With r2SCAN meta-GGA, we obtain for PdIrLa2Si4 in Amm2, no. 38 an absorptive part ε2 of the interband dielectric function averaged from 800 to 2500 nm of 25.
Calculations on Ag2BaSbAs in P4/nmm, no. 129 with r2SCAN+rVV10 yield an absorptive part ε2 of the interband dielectric function averaged from 800 to 2500 nm of 20.
With r2SCAN+rVV10, we obtain for YSbTe in I4/mmm, no. 139 an absorptive part ε2 of the interband dielectric function averaged from 800 to 2500 nm of 9.3.
With r2SCAN meta-GGA, we obtain for PdNbS2 in P63/mmc, no. 194 an absorptive part ε2 of the interband dielectric function averaged from 800 to 2500 nm of 14.
Calculations on Nb2Se3 in P3m1, no. 156 with r2SCAN+rVV10 yield an absorptive part ε2 of the interband dielectric function averaged from 800 to 2500 nm of 15.
With r2SCAN meta-GGA, we obtain for RhIrZn4Si2 in P-6m2 an absorptive part ε2 of the interband dielectric function averaged from 800 to 2500 nm of 10.
With r2SCAN meta-GGA, we obtain for In4Ni2MgCa in Amm2, no. 38 an absorptive part ε2 of the interband dielectric function averaged from 800 to 2500 nm of 33.
Calculations on Ca2TiPt4Si3 in P-4m2 with r2SCAN meta-GGA yield an absorptive part ε2 of the interband dielectric function averaged from 800 to 2500 nm of 28.
Calculations on Zn5Y4Ba in P4/mmm, no. 123 with r2SCAN meta-GGA yield an absorptive part ε2 of the interband dielectric function averaged from 800 to 2500 nm of 24.
With r2SCAN meta-GGA, we obtain for Hf8C2O in C2/m an absorptive part ε2 of the interband dielectric function averaged from 800 to 2500 nm of 33.
Calculations on Pd2Pt2Cu5 in P-1 with r2SCAN meta-GGA yield an absorptive part ε2 of the interband dielectric function averaged from 800 to 2500 nm of 44.
With r2SCAN meta-GGA, we obtain for divanadium nitride (V2N) in Pbcn, no. 60 an absorptive part ε2 of the interband dielectric function averaged from 800 to 2500 nm of 43.
With r2SCAN+rVV10, we obtain for Bi2Cu2ScO4Te2 in I4/mmm an absorptive part ε2 of the interband dielectric function averaged from 800 to 2500 nm of 3.9.
Calculations on CsBaHg4 in P6/mmm with r2SCAN meta-GGA yield an absorptive part ε2 of the interband dielectric function averaged from 800 to 2500 nm of 15.
With r2SCAN meta-GGA, we obtain for CuPaGe in P-6m2, no. 187 an absorptive part ε2 of the interband dielectric function averaged from 800 to 2500 nm of 30.
With r2SCAN meta-GGA, we obtain for Au4Pd3Mg in C222, no. 21 an absorptive part ε2 of the interband dielectric function averaged from 800 to 2500 nm of 30.